First-principles data

r²SCAN predicts that WVO4 (P-421m) has an electronic density of states near the Fermi level (within about 0.4 eV) of 0.390 states/eV per atom. r²SCAN predicts that a substitutional sodium impurity at the silicon site in Ni3Si (trinickel silicide) (Pm-3m) (1/8 substitution) (remark: doubtful: it includes the strain energy of another functional's geometry) has a substitution energy E_sub of 3.85 eV. PBEsol gives a neutral vacant sulfur site (site 3 of 3) in Gd3CuSnS7 (P63) (pure-element reservoirs, 24-atom supercell) an E_f of 3.76 eV. HSE06 predicts that AgPdAuSn4 (P2/m) has a theoretical band gap Eg of 0.00 eV. r²SCAN gives the (100) face of BaCu2Si (Pmmn) (12.5 Å slab) a surface energy σ of 0.85 J/m^2. r²SCAN gives a substitutional tantalum impurity at the molybdenum site in tetragonal strontium molybdate (1/4 substitution) (remark: doubtful: the cell may not be fully relaxed) a largest atomic spin magnetic moment of 0.220 μ_B. TASK gives RbLiMoO4 (rubidium lithium molybdate) (P63) (remark: doubtful) an electron band mass of 5.51 m0. HISS+SOC predicts that the (110) face of ScPdAuZn (F-43m) (13.5 Å slab) has an electronic density of states near the Fermi level (within about 0.2 eV) of 0.391 states/eV per atom.